{"compound": "adsorbate-free Au(111) surface", "system": "ordered monolayer of the amine C6H7N (R-NH2 → RNH2*, R = phenyl), 4.58 molecules per nm², 2 per cell", "method": "r2SCAN+rVV10 on rev-vdW-DF2 geometries", "remark": "this kind of calculation missed its lab check; such changes were mostly too negative; without the herringbone reconstruction; no molecule is bonded to the surface", "ΔΦ [eV]": -0.63}
{"compound": "regular Hf-O bond in the interfacial region of orthorhombic Hf0.5Zr0.5O2(100) on amorphous SiO2", "system": "0.2 Å into the orthorhombic Hf0.5Zr0.5O2 from interface 1, total charge 0, reaction: among the atoms of Hf-O + HF, a step that breaks Zr-O, Hf-O, Hf-O, Hf-O, Si-O and F-H and forms Zr-O, Hf-O, Hf-O, Si-F and O-H", "method": "HSE06", "remark": "one path at one site in one model; a more direct path may be much lower; an end point may not be fully relaxed; the path dips below its end; not checked against measurements", "activation energy for the reverse reaction, Ea,r [eV]": 1.53}
{"compound": "2H-WSe2", "system": "Ti replacing W, net spin 0 μB at charge 0 and 1 μB at charge -1", "method": "HISS", "remark": "the spin is unsure; this method missed its lab check", "(0/−) thermodynamic transition level above the valence band edge [eV]": 0.20, "(0/−) thermodynamic transition level below the conduction band edge [eV]": 1.34}
{"compound": "Co(Me-amd)2 adsorbed on Co/Si-terminated CoSi(100) precovered with 6.4 Cl per nm²", "system": "1.56 nm² cell, Me-amd: N,N'-dimethylacetamidinate", "method": "rev-vdW-DF2", "adsorbate net charge from Bader charge analysis [e]": -0.59}
{"compound": "β-ZrF4(100)", "system": "ligand transfer F* + CH3COOH → CH3COO* + HF, which hands CH3COO to a top Zr atom (originally bonded to 6 F), 1.54 nm² cell", "method": "transition-state theory on ωB97M-V//r2SCAN+rVV10", "remark": "r2SCAN+rVV10 missed its lab check on barriers; a lower path may exist; the products lie above the transition state", "lg(k/s⁻¹) at 150 °C, reactant already adsorbed": 0.0, "lg(k/s⁻¹) at 250 °C, reactant already adsorbed": 2.4, "lg(k/s⁻¹) at 350 °C, reactant already adsorbed": 4.1}
{"compound": "the reaction SiCl2I2* → SiClI2* + Cl* on Si-terminated HfSi(210) (axes b < c < a)", "method": "optB88-vdW//rev-vdW-DF2", "remark": "the same calculation in rev-vdW-DF2 missed its lab check; a pose with a barely broken bond is lower; it probably has a faster way to split", "forward activation barrier from the adsorbed reactant [eV]": 0.15}
{"compound": "monoclinic HfO2", "space_group": "P21/c, #14", "system": "Co replacing Hf, charge -2, 3 unpaired electrons, no free-carrier scattering, 1e20 defects/cm³, averaged over directions", "method": "PBEsol (partly with r2SCAN force constants) + T-matrix and Boltzmann transport", "remark": "the same calculation in r2SCAN missed its lab check on dopants that give free carriers; the defect's scattering is probably a little low; leaves out scattering by the defect's spin or reorientation; the host's anharmonic force constants fit less well than usual", "LTC at room temperature with the defect modelled solely by changes in interatomic force constants [W m-1 K-1]": 10.1}
{"compound": "perovskite (SrTiO3)_8 containing 1 Sr-site Na and 1 Ti-site Nb", "system": "one quasi-random cell, stress-free, space group Cm", "method": "PBEsol", "remark": "not checked against measurements", "calculated bandgap energy [eV]": 2.0}
{"compound": "Ta(CH3)3Cl(a) → Ta(CH3)2Cl(a) + CH3(a) on Al-terminated Al3Ta(110) with 2.9 adsorbed C2H5 per nm²", "system": "1.4 nm² cell", "method": "optB88-vdW//rev-vdW-DF2", "remark": "this method puts whole depositions too far uphill", "ΔrE for separately adsorbed species [eV]": 0.03}
{"compound": "monoclinic ZrO2", "system": "interstitial S (S_i) diffusion, path: the lowest for long-range travel within one plane, charge +2", "method": "HSE06", "remark": "not checked against measurements", "migration energy ΔEm [eV]": 2.34}
{"compound": "TiF3 adsorbed on the Si/Ti-terminated Ti5Si3(0001) surface", "method": "RPBE//rev-vdW-DF2", "remark": "the same calculation in rev-vdW-DF2 missed its lab check; the program warned about an electronic state", "adsorbate binding energy (negative = attractive) [eV]": -2.45, "reaction energy of formation from solid titanium, gaseous HF and gaseous H2 [eV]": -5.81}
{"compound": "Zn_Zr in a-Ru50Zr50", "system": "mean over sites", "method": "PBEsol on r2SCAN geometries", "remark": "not checked against measurements; a learned potential made the glass; only 1 site gave a value; sites were chosen for an easy hop of the host's atom", "binding energy with an adjacent zirconium vacancy, positive when binding is favorable [eV]": -0.03, "Em (hop into adjacent Zr vacancy) [eV]": 0.29}